DFT results

1. Ba2BiNbO6 (space group P4/mmm): DFT (PBE) D(E) averaged from about 0.2 eV below to about 0.2 eV above E_F 0.130 states/eV per atom
2. Laves phase RbBi₂: revPBE (remark: doubtful: the k-mesh, or the interpolation on it, may be too coarse) D(E) averaged from about 0.2 eV below to about 0.2 eV above E_F 0.669 states/eV per atom
3. Pb₂Ga₂Te₅ (space group No. 164), (112̄0) plane strained biaxially by -3%, remaining dimensions unchanged: DFT-LDA D(E) averaged from about 0.2 eV below to about 0.2 eV above E_F 0.391 states/eV per atom
4. InBSb2 (space group P-4m2), +3% biaxial strain in the (100) plane: DFT (PBEsol) D(E) averaged from about 0.2 eV below to about 0.2 eV above E_F 0.266 states/eV per atom, average v_F 5.665 10⁵ m/s, strain energy per atom 12.30 meV/atom, average of the two in-plane principal stresses (tension taken as positive) 2.012 GPa